r2SCAN+rVV10 run on B-doped polar orthorhombic HfO2 (Pca2₁) with B on 12.5% of cation sites and charge-compensating vacancies on 3.12% of O sites, stress-free, one Hf28B4O62 SQS, monodomain, 1 = long axis, 3 = polarization direction with fluorite as the nonpolar reference (remark: not checked against measurements) finished: piezoelectric stress constant e33 = -0.88 C/m², piezoelectric stress constant e31 = -1.20 C/m², piezoelectric stress constant e32 = -0.75 C/m², piezoelectric stress constant e15 = -0.25 C/m², piezoelectric stress constant e24 = 0.28 C/m²
DFT-r2SCAN run on polar orthorhombic (Pca21) ZrO2 with Ba on 3.12% of the cation sites and compensating vacancies on 1.56% of the O sites, (111) film at +3% biaxial strain, one quasi-random Zr31BaO63 cell, single domain, axis 1 the long one and 3 along the polarization as counted from fluorite (remark: not checked against measurements) finished: piezoelectric stress constant e33 = -2.38 C/m², piezoelectric stress constant e31 = -4.64 C/m², piezoelectric stress constant e32 = -3.23 C/m², piezoelectric stress constant e15 = -0.58 C/m², piezoelectric stress constant e24 = 0.53 C/m²
DFT-PBEsol run on w-Al0.75Sc0.25N with 6.25% O on the anion sublattice and 2.08% compensating vacancies on the cation sublattice, 0 GPa, Al35Sc12N45O3 quasirandom supercell, single configuration, one polar domain (remark: not checked against measurements) finished: piezoelectric stress constant e33 = 2.15 C/m², piezoelectric stress constant e31 = -0.68 C/m², piezoelectric stress constant e15 = -0.27 C/m², effective e31 of a clamped film = -1.81 C/m²
r2SCAN+rVV10 run on orthorhombic Pca2₁ Hf0.5Zr0.5O2, (001) film, -2% biaxial strain, Hf16Zr16O64 SQS cell, single domain, axis 1 = long axis, axis 3 ∥ P (fluorite reference) (remark: not checked against measurements) finished: piezoelectric stress constant e33 = -0.90 C/m², piezoelectric stress constant e31 = -0.90 C/m², piezoelectric stress constant e32 = -1.71 C/m², piezoelectric stress constant e15 = -0.05 C/m², piezoelectric stress constant e24 = 0.81 C/m²
DFT (LDA) run on Hf0.5Zr0.5O2 (Pca2₁) doped with Ti at 3.12% of the cation sublattice, stress-free, one Zr16Hf15TiO64 SQS, monodomain, 1 = long axis, 3 = polarization direction with fluorite as the nonpolar reference (remark: not checked against measurements) finished: piezoelectric stress constant e33 = -1.66 C/m², piezoelectric stress constant e31 = -1.42 C/m², piezoelectric stress constant e32 = -1.63 C/m², piezoelectric stress constant e15 = -0.23 C/m², piezoelectric stress constant e24 = 0.77 C/m²
DFT-PBEsol run on lithium- and tantalum-codoped wurtzite AlN, with 8.33% and 8.33% of cation sites occupied, respectively, 0 GPa, Al40Li4Ta4N48 quasirandom supercell, single configuration, one polar domain (remark: not checked against measurements) finished: piezoelectric stress constant e33 = 2.39 C/m², piezoelectric stress constant e31 = -0.70 C/m², piezoelectric stress constant e15 = -0.27 C/m², effective e31 of a clamped film = -1.91 C/m²
r2SCAN+rVV10 run on wurtzite-structure GaN with 33.3% of its cation sites occupied by Lu, (0001)-oriented film at -2% biaxial strain, single Ga32Lu16N48 special quasirandom structure, monodomain (remark: not checked against measurements) finished: piezoelectric stress constant e33 = 1.16 C/m², piezoelectric stress constant e31 = -0.61 C/m², piezoelectric stress constant e15 = -0.44 C/m², effective e31 of a clamped film = -1.17 C/m²
DFT (LDA) run on polar orthorhombic (Pca21) ZrO2 with Ge on 6.25% of the cation sites, with the dopants filling adjacent cation planes in turn, normal to the polar phase's c axis, stress-free, Zr30Ge2O64 cell, single domain, axis 1 the long one and 3 along the polarization as counted from fluorite (remark: not checked against measurements) finished: piezoelectric stress constant e33 = -1.87 C/m², piezoelectric stress constant e31 = -1.61 C/m², piezoelectric stress constant e32 = -2.15 C/m², piezoelectric stress constant e15 = -0.38 C/m², piezoelectric stress constant e24 = 1.02 C/m²
DFT-HSE06 run on Tb-doped polar orthorhombic ZrO2 (Pca2₁) with Tb on 6.25% of cation sites and charge-compensating vacancies on 1.56% of O sites, stress-free, one Zr30Tb2O63 SQS, monodomain, 1 = long axis, 3 = polarization direction with fluorite as the nonpolar reference (remark: not checked against measurements) finished: piezoelectric stress constant e33 = -0.89 C/m², piezoelectric stress constant e31 = -1.15 C/m², piezoelectric stress constant e32 = -1.48 C/m², piezoelectric stress constant e15 = -0.11 C/m², piezoelectric stress constant e24 = 0.75 C/m²
DFT-HSE06 run on polar orthorhombic (Pca21) HfO2 with Ce on 3.12% of the cation sites, stress-free, one quasi-random Hf31CeO64 cell, single domain, axis 1 the long one and 3 along the polarization as counted from fluorite (remark: not checked against measurements) finished: piezoelectric stress constant e33 = -1.34 C/m², piezoelectric stress constant e31 = -1.85 C/m², piezoelectric stress constant e32 = -1.42 C/m², piezoelectric stress constant e15 = -0.29 C/m², piezoelectric stress constant e24 = 0.54 C/m²
DFT-r2SCAN run on Si-substituted wurtzite Al0.75Sc0.25N (cation-site fraction 12.5%) with compensating cation vacancies (cation-site fraction 4.17%), 0 GPa, Al28Sc12Si6N48 quasirandom supercell, single configuration, one polar domain (remark: not checked against measurements) finished: piezoelectric stress constant e33 = 2.23 C/m², piezoelectric stress constant e31 = -0.52 C/m², piezoelectric stress constant e15 = -0.21 C/m², effective e31 of a clamped film = -1.52 C/m²
DFT (LDA) run on wurtzite ZnO with uncompensated vacancies on 2.08% of the O sites, stress-free, Zn48O47 cell, single domain (remark: not checked against measurements) finished: piezoelectric stress constant e33 = 1.25 C/m², piezoelectric stress constant e31 = -0.65 C/m², piezoelectric stress constant e15 = -0.50 C/m², effective e31 of a clamped film = -1.28 C/m²